Computed values

[DFT-r2SCAN] Ru interstitial in a-GeSe2, charge +3, Fermi level at mid-gap, mean over cells' lowest sites (remark: not checked against measurements; a learned potential made the glass; the guest binds to a flaw of the glass in some cells; charge or spin leaves the guest in some cells): E_sol (ref. bulk Ru) = 2.22 eV, solution energy relative to an isolated Ru atom = -4.05 eV
[DFT-r2SCAN] RuSi (Pm-3m, no. 221), fluorine trapped by the ruthenium vacancy, F next to 3 Si and 1 Ru, including the vacancy's formation, F taken from F2 gas, removed Ru referred to the pure element (remark: not checked against measurements): E_sol (no ZPE) = 1.60 eV, heat of solution with zero-point correction = 1.62 eV
[HSE06 on r2SCAN geometries] Y interstitial in a-SiO2, charge +2, Fermi level at mid-gap, mean over cells' lowest sites (remark: not checked against measurements; a learned potential made the glass; charge or spin leaves the guest in some cells): solution energy relative to an isolated Y atom = -4.60 eV
[PBEsol on rescaled r2SCAN geometries] RuAl (Pm-3m, no. 221), interstitial F (F_i), most stable site, F next to 2 Al and 2 Ru, F taken from HF with release of H2 (remark: not checked against measurements): E_sol (no ZPE) = 4.01 eV, E_sol incl. r2SCAN ZPE = 3.96 eV